Calculated properties

Mn3Fe2Si3 in P63/mcm, (0001) surface, ending in half a plane of Fe over Mn3Si3 | r2SCAN | outer atoms move out from slab middle (Fe): -0.15 Å
tetragonal yttrium dicarbide, (110) surface plane, YC2 termination above YC2 | r2SCAN | outer atoms move out from slab middle (Y): -0.15 Å | outer atoms move out from slab middle (C): 0.07 Å
Sc2Pt in Pnma, orthorhombic, (101) surface plane, Pt termination above Sc | r2SCAN | outer atoms move out from slab middle (Pt): -0.39 Å
Y5Ir2 in C2/c, monoclinic, (100) surface plane, Y termination above Ir | r2SCAN | outer atoms move out from slab middle (Y): -0.17 Å
cobaltous fluoride in Fm-3m, cubic, (331) surface plane, F termination above Co | r2SCAN+U | outer atoms move out from slab middle (F): 0.01 Å
trisodium antimonate in P2/c, monoclinic, (10-1) surface plane, O termination above O and Na3Sb | r2SCAN | outer atoms move out from slab middle (O): 0.12 Å
AlV4S8 in F-43m, (110) surface, ending in S over S and V | r2SCAN | outer atoms move out from slab middle (S): 0.10 Å
CdZnSe2 in Pnma, orthorhombic, (015) surface plane, Zn termination above Se | r2SCAN+rVV10 | outer atoms move out from slab middle (Zn): -0.52 Å
CaAl2As2O7 in R32, rhombohedral, (10-11) surface plane, a half-occupied layer of Ca termination above O | r2SCAN | outer atoms move out from slab middle (Ca): -0.42 Å
Y5Al3C4 in P4/mbm, tetragonal, (110) surface plane, a half-occupied layer of Al termination above Al | r2SCAN | outer atoms move out from slab middle (Al): 0.03 Å
YNiSi in Pnma, (101) surface, ending in Y over YNiSi | r2SCAN | outer atoms move out from slab middle (Y): -0.03 Å
BaPt2Sb2 in C2/m, monoclinic, (110) surface plane, Pt termination above BaPtSb | r2SCAN | outer atoms move out from slab middle (Pt): -0.48 Å
orthorhombic Fe3B in Pnma, (110) surface, ending in FeB over 2 Fe | r2SCAN | outer atoms move out from slab middle (B): -0.11 Å | outer atoms move out from slab middle (Fe): -0.02 Å
RbOs2O6 in Fd-3m, (111) surface, ending in half a plane of Os over Rb | r2SCAN | outer atoms move out from slab middle (Os): -0.50 Å
eitelite Na2Mg(CO3)2, (01-12) surface plane, O termination above Na | r2SCAN | outer atoms move out from slab middle (O): 0.09 Å
alpha-aluminium, (110) surface plane, a half-occupied layer of Al termination above Al | r2SCAN | outer atoms move out from slab middle (Al): -0.12 Å
VMo2O6 in P4_2/mnm, tetragonal, (100) surface plane, 3 O termination above VMo2 | r2SCAN | outer atoms move out from slab middle (O): 0.11 Å
barium cyanate in R-3c, rhombohedral, (10-110) surface plane, O termination above N | r2SCAN | outer atoms move out from slab middle (O): -0.94 Å
Ti6O in P-31m, (0001) surface, ending in half a plane of O over 3 Ti | r2SCAN | outer atoms move out from slab middle (O): -0.26 Å
Bi2InCrO6 in P21/c, (001) surface, ending in BiO over O | r2SCAN+U | outer atoms move out from slab middle (Bi): 0.13 Å | outer atoms move out from slab middle (O): -0.16 Å
La3HfBi5 in P6_3/mcm, hexagonal, (11-20) surface plane, La termination above Bi, 2 La, 2 Bi and Hf2Bi4 | r2SCAN+rVV10 | outer atoms move out from slab middle (La): -0.41 Å
Mg5CdS6 in C2/m, monoclinic, (10-1) surface plane, Mg5CdS6 termination above Mg5CdS6 | r2SCAN | outer atoms move out from slab middle (S): 0.07 Å | outer atoms move out from slab middle (Mg): -0.14 Å | outer atoms move out from slab middle (Cd): -0.03 Å
Li4TeO5 in P-1, triclinic, (-111) surface plane, Li termination above Li and O | r2SCAN | outer atoms move out from slab middle (Li): -0.15 Å
cobalt distannide in I4/mcm, tetragonal, (101) surface plane, Sn termination above Co | r2SCAN | outer atoms move out from slab middle (Sn): -0.01 Å
germanium(II) telluride in Pnma, orthorhombic, (001) surface plane, Ge termination above 2 Te | r2SCAN+rVV10 | outer atoms move out from slab middle (Ge): -0.56 Å
HfZr4C5 in I4/mmm, tetragonal, (110) surface plane, HfZr4C5 termination above HfZr4C5 | r2SCAN | outer atoms move out from slab middle (Hf): -0.13 Å | outer atoms move out from slab middle (Zr): -0.07 Å | outer atoms move out from slab middle (C): -0.02 Å
GeF2 in P212121, (001) surface, ending in F over Ge | r2SCAN+rVV10 | outer atoms move out from slab middle (F): -0.44 Å
BaSrSn in Pnma, (101) surface, ending in BaSn over Ba | r2SCAN | outer atoms move out from slab middle (Ba): 0.16 Å | outer atoms move out from slab middle (Sn): -0.30 Å
Cs2CoO3 in Cmce, orthorhombic, (001) surface plane, a half-occupied layer of O termination above Co | r2SCAN+U | outer atoms move out from slab middle (O): -0.24 Å
yttrium monosilicide in Pnma, orthorhombic, (001) surface plane, YSi termination above YSi | r2SCAN | outer atoms move out from slab middle (Si): -0.15 Å | outer atoms move out from slab middle (Y): -0.09 Å
YPt2B in P6_222, hexagonal, (10-10) surface plane, a half-occupied layer of YB termination above 2 Pt | r2SCAN | outer atoms move out from slab middle (Y): -0.24 Å | outer atoms move out from slab middle (B): -0.18 Å
ScPd5S in P4/mmm, tetragonal, (100) surface plane, a half-occupied layer of ScPd2 termination above Pd3S | r2SCAN | outer atoms move out from slab middle (Sc): -0.23 Å | outer atoms move out from slab middle (Pd): -0.10 Å